{"formula": "Fm-3m Co2FeAl(110) on P63/mcm Hf5Ge3(10-10)", "xc": "r2SCAN+rVV10", "work per unit area to separate the interface into two free surfaces [J m-2]": 4.03, "shortest interatomic distance across the interface [Å]": 2.48, "contact potential V_c [eV]": 1.10}
{"formula": "AlGaAs2 (112) [zincblende (110)]/TiO2 (112) [I41/amd] heterostructure", "xc": "r2SCAN+rVV10 with HSE06 band edges", "hole barrier from the film into the substrate [eV]": 3.27, "electron barrier from the substrate into the film [eV]": 1.43}
{"formula": "ScAl3 (111)/SiO2 (101) [P41212] stack", "xc": "r2SCAN+rVV10 with HSE06 band edges", "remark": "this method failed a lab check: a barrier's change between two metals on one substrate", "n-SBH [eV]": 2.38, "p-SBH [eV]": 5.17}
{"formula": "MoSeTe on BiI3", "xc": "r2SCAN+rVV10 with HSE06 band edges", "remark": "this method failed a lab check: barrier for holes", "hole barrier from the bottom layer into the top layer [eV]": -1.800}